Computed values

Q: What does r2SCAN give for SnAuCu (I4/mmm)?
A: The density of states N(E) averaged over approximately EF ± 0.2 eV is 0.284 states/eV per atom.

Task: estimate the r2SCAN result for Zr2HfN (Immm) ((001) plane strained biaxially by +1.5%).
Answer: density of states N(E) averaged over approximately EF ± 0.2 eV 0.472 states/eV per atom, average vF 4.045 10⁵ m/s and avg. in-plane stress (+ = tension) 4.910 GPa